[DFT (PBEsol)] EuFe2Si2 (I4/mmm), (101) surface, 7.3 Å slab: surface energy = 2.12 J/m²
[HSE12+SOC] Y2IrNi (P21/m), (100) surface, 10.4 Å film (remark: doubtful: it includes the strain energy of another functional's geometry): surface energy = 0.96 J/m²
[SevenNet-l3i5 (machine-learned potential)] K2PtCl6-type K2TiCl6, (111) surface, 11.2 Å slab: surface energy = 0.04 J/m²
[r2SCAN meta-GGA] RhBi2 (P-1), (110) surface, 9.7 Å film: surface energy = 0.49 J/m²
[r2SCAN meta-GGA] AgZn2BO4 (I-42m), (100) surface, 9.5 Å slab: surface energy = 1.51 J/m²
[MEAM (force field)] VPd7 (I4/mmm), (100) surface, 5.8 Å slab: surface energy = 1.95 J/m²
[DFT (PBEsol)] ScTaO4 (P2_1), (001) surface, 10.3 Å slab: surface energy = 1.77 J/m²
[r²SCAN+D4] LiSbS (P2_1/m), (100) surface, 8.8 Å slab (remark: doubtful: it includes the strain energy of another functional's geometry): surface energy = 0.34 J/m²
[r2SCAN meta-GGA] In4AlP2Sb3 (Cm), (010) surface, 4.4 Å film: surface energy = 0.43 J/m²
[vdW-DF-cx] NaAg4Cl5 (I4/mmm), (100) surface, 5.8 Å slab (remark: doubtful: it includes the strain energy of another functional's geometry): surface energy = 0.57 J/m²
[HSE06 hybrid DFT] Cs2PdBi2 (Cmcm), (010) surface, 15.1 Å slab: surface energy = 0.13 J/m²
[r²SCAN+SOC] Cs2SnCl6 (P-3m1), (10-10) surface, 18.7 Å film: surface energy = 0.13 J/m²
[HISS] SrRuGe3 (I4mm), (100) surface, 13.3 Å slab (remark: doubtful: it includes the strain energy of another functional's geometry): surface energy = 0.93 J/m²
[MACE-MPA-0 (machine-learned potential)] Ca3Zn (Pnma), (010) surface, 5.0 Å film: surface energy = 0.47 J/m²
[DFT (PBEsol)] Sc2V3O8 (C2/m), (100) surface, 9.9 Å slab: surface energy = 1.61 J/m²
[r2SCAN meta-GGA] AlBiS2 (P2/c), (010) surface, 10.5 Å slab: surface energy = 0.48 J/m²